First-principles data

According to r2SCAN, tetragonal ZrZnAl2 in P4/mmm has a volume per atom of 16.7 Å³ per atom.